First-principles data

Formula  System  Theory  Remark  Result
Cu at the Σ3 (111)[1-10] symmetric tilt grain boundary in bcc W  1.44 solute atoms per nm²  r2SCAN  this method missed its lab check  E_seg at the most stable site (reference: most stable site in bulk W, negative = bound) -1.49 eV
F diffusion along the coincidence interface of W(001) with TiN(001)  8:9 coincidence cell, rotation angle 45°, TiN strained by -0.2% and -0.2%  RPBE  the same calculation in r2SCAN missed its lab check; an idealized interface  segregation energy, E_seg, with respect to the most stable bulk site in W (negative for attraction) -4.84 eV